DFT results

Compound & Space group & System & Theory & Lowest optical phonon at the zone centre (negative if imaginary) [cm⁻¹] & Mean electronic relative permittivity & Long-wavelength refractive index (mean over directions) & Birefringence (extraordinary less ordinary index) \\
\hline
Li$_{5}$PS & P4/mmm & - & SOGGA & 171.3 & 5.938 & 2.437 & -0.008 \\
strontium fluorotitanate & R$\bar{3}$m & ε$_{biax}$ = -2.25% in the (0001) plane, all other strains zero & r²SCAN & -75.87 & 2.577 & 1.605 & 0.039 \\